Computed values

triclinic Bi$_{2}$B$_{3}$Br$_{3}$ (P1, no. 1), (111) face / r2SCAN+rVV10 (remark: may be polar) / surface energy γ 0.3 J/m2
trigonal Co$_{7}$Ge$_{2}$ (P$\bar{3}$m1, no. 164), (01$\bar{1}$2) face / r2SCAN meta-GGA / surface energy γ 1.9 J/m2
half-Heusler MgPtSb, (331) face / r2SCAN meta-GGA / surface energy γ 1.0 J/m2
CuMgBe2AlO5 (R3m), (01-12) surface / r2SCAN meta-GGA (remark: may be polar) / surface energy γ 1.3 J/m2
rhombohedral Al$_{15}$WO$_{24}$ (R32, no. 155), (10$\bar{1}$4) face / r2SCAN meta-GGA / surface energy γ 2.0 J/m2
orthorhombic RePt$_{2}$ (Immm, no. 71), (001) face / r2SCAN meta-GGA / surface energy γ 2.3 J/m2
Ni4Zn2AlGe (P4/mmm), (100) surface, no spin / r2SCAN meta-GGA / surface energy γ 1.4 J/m2
hexagonal HgCd$_{2}$F$_{6}$ (P$\bar{6}$, no. 174), (11$\bar{2}$0) face / r2SCAN+rVV10 / surface energy γ 0.8 J/m2